Calculated properties

Calculations on the orthorhombic SrCu2O3 (111) surface (Cmmm, #65) (O termination above Cu) with r²SCAN yield a Δz of surface O (positive away from the slab center) of -0.25 Å.

With r²SCAN, we obtain for the cubic UCu4Ag (110) surface (F-43m, #216) (a half-occupied layer of Cu termination above UCu2Ag) a Δz of surface Cu (positive away from the slab center) of -0.19 Å.

With r²SCAN, we obtain for the triclinic CeHf3O8 (010) surface (P-1, #2) (O termination above O and O) a Δz of surface O (positive away from the slab center) of -0.18 Å.

With r2SCAN+rVV10, we obtain for the (01-18) surface of Sb2TeSe2 (R-3m) (ending in Se over Sb) a Δz of surface Se (positive away from the slab center) of -0.10 Å.